First-principles data

We ran B2GP-PLYP-D3(BJ)//ωB97X-D3(BJ) on the gas-phase ion-pair dissociation e⁻ + InHBr₂ → InBr₂⁺ + H⁻ + e⁻ (remark: not checked against measurements) and found that its thermochemical threshold energy at 0 K is 9.95 eV. When the gas-phase dissociative ionization e⁻ + HfI(NMe2)3 → Hf(NMe2)3 + I⁺ + 2 e⁻ is calculated with r²SCAN-D4//ωB97X-D3(BJ) (remark: not checked against measurements; includes a large, rough spin-orbit shift), the thermochemical threshold energy at 0 K is 14.62 eV. When the gas-phase dissociative ionization e⁻ + Zn(MeCp)2 → Zn(MeCp)⁺ + MeCp + 2 e⁻ is calculated with B2GP-PLYP-D3(BJ)//ωB97X-D3(BJ) (remark: not checked against measurements), the thermochemical threshold energy at 0 K is 9.97 eV. We ran PBE0-D3(BJ)//ωB97X-D3(BJ) on the gas-phase dissociative ionization e⁻ + MoCpF2 → MoF2⁺ + Cp + 2 e⁻ (remark: not checked against measurements; a ground state's spin is unsure) and found that its thermochemical threshold energy at 0 K is 12.31 eV. When the gas-phase dissociative electron attachment e⁻ + Sb(SiMe3) → Sb + SiMe3⁻ is calculated with ωB97M-V//ωB97X-D3(BJ) (remark: not checked against measurements), the thermochemical threshold energy at 0 K is 1.47 eV. When the electron-attachment-induced cleavage of vapor-phase AsOCl₃ into neutral AsOCl₂ and the atomic chlorine anion is calculated with CCSD(T)//ωB97X-D3(BJ) (remark: not checked against measurements), the thermochemical threshold energy at 0 K is -0.58 eV. When the gas-phase ion-pair formation e⁻ + HfH(NMe2) → Hf(NMe2)⁺ + H⁻ + e⁻ is calculated with PBE0-D3(BJ)//ωB97X-D3(BJ) (remark: not checked against measurements; the spin-orbit correction may lower a closed shell slightly too much), the thermochemical threshold energy at 0 K is 8.17 eV. When the gas-phase dissociative ionization e⁻ + BMe3(AsH3) → BMe3 + AsH3⁺ + 2 e⁻ is calculated with PBE0-D3(BJ)//ωB97X-D3(BJ) (remark: not checked against measurements), the thermochemical threshold energy at 0 K is 9.76 eV.